Computed values

orthorhombic MnPd2PtO6 in Cmmm, orthorhombic, +1.5% biaxial strain in the (001) plane, other dimensions held / LDA+U / magnetization M: 0.5 Bohr magnetons per atom
Mg4Co in I4/m / hybrid DFT (HSE06) / calculated band gap E_g: 0.0 eV